| Crystal | Case | Functional | Hirshfeld partial charge on the Ni atom of the first product [e] | Interatomic distance R(C-H) of the newly created bond in the second product [angstrom] | Mayer bond order of the new C-H bond in the second product | C Hirshfeld charge (product 2) [e] |
|---|---|---|---|---|---|---|
| the gas-phase abstraction Ni(dmap)2 + CH3 → Ni(CH3N(CH3)CH2CH(CH2)O)(dmap) + CH4 | dmap: 1-dimethylamino-2-propoxide | ωB97X-D3(BJ) | 0.17 | 1.10 | 1.00 | -0.17 |